{"compound": "mono-Cl-terminated Si(100)-(2×1) (one Cl bonded to each dimer atom)", "system": "etch step (*Si)2SiCl2 + Br(g) → (*Si)SiBrCl2 + *Si• (Br• breaking the Si-Si back bond; once the site has reacted with 1 Cl2), 1.18 nm² slab cell", "method": "HSE06-D3(BJ)//r²SCAN+rVV10 with a ωB97M-V cluster correction", "remark": "not checked against measurements; includes the strain of a crowded layer; without the halogen atom's spin-orbit coupling", "binding energy of the reactant on the surface before reaction (negative if bound) [eV]": -0.23}
{"compound": "GaN(10-10) surface passivated with one fluorine atom on every top-layer gallium and one hydrogen atom on every top-layer nitrogen", "system": "etch step *Ga + *NH2 + HF(g) → *Ga-F + NH3(g) (HF turning NH2 into NH3; once the site has reacted with 1 HF), A_cell = 0.99 nm²", "method": "HSE06-D3(BJ)//r²SCAN+rVV10", "remark": "not checked against measurements", "initial-state adsorption energy E_ad (negative for binding) [eV]": -0.57, "E(separated products) − E(separated reactants) [eV]": 0.21, "reaction energy ΔE at the most favourable site found (isolated reactants to isolated products) [eV]": -0.24, "adsorbed product complex energy with respect to the isolated reactants [eV]": -0.50}
{"compound": "hydroxylated monoclinic HfO2(-111) surface with terminal and bridging OH densities of 2.3 and 2.3 nm⁻², respectively", "system": "reaction O-Zr(NMe2)3* + H2O → O-Zr(NMe2)2(OH)* + HNMe2 (co-reactant's ligand exchange; following O-H* + Zr(NMe2)4 → O-Zr(NMe2)3* + HNMe2; the grafted Zr is bonded to two O of the surface), in-plane supercell area 1.31 nm²", "method": "HSE06-D3(BJ)//r²SCAN+rVV10", "remark": "not checked against measurements", "pre-reaction adsorption energy, negative when bound [eV]": -1.26, "energy of reaction between isolated reactants and isolated products [eV]": -0.64, "product-complex energy relative to the separated reactants (products adsorbed, not yet desorbed) [eV]": -1.08, "product desorption energy [eV]": 0.44}
{"compound": "α-cristobalite SiO2(101) with 4.9 single silanols per nm²", "system": "etch step (*NH)(*O)2SiF + HCl(g) → (*NH)(*O)SiClF + *OH (HCl breaking the Si-O back bond; NH in place of one of the site's O neighbours), 1.63 nm² cell", "method": "RPBE//r²SCAN+rVV10", "remark": "not checked against measurements", "initial-state adsorption energy E_ad (negative for binding) [eV]": -0.06, "energy of the product state with respect to the non-interacting reactants [eV]": 1.22, "energy of reaction from isolated reactants to product at the most favorable site sampled [eV]": 0.54}